r²SCAN gives Au2Ga2SiO4 [P1] a volume per atom of 14 Å^3/atom.